Calculated properties

crystal  case  functional  remark  position of the +1/0 charge transition level relative to the valence-band maximum of 4H-SiC [eV]  position of the 0/-1 charge transition level relative to the valence-band maximum of 4H-SiC [eV]
S_C associated with H near the interface of SiO2 on 4H-SiC(11-20)  2.2 Å into the 4H-SiC from interface 1  HISS  one site in one model; a metastable level in HSE06; the same calculation in HSE06 missed its lab check  3.58  3.01